Simulation summary

Calculations on ScP5 [P21/m] with r2SCAN yield an atomic volume of 19 Å³/atom.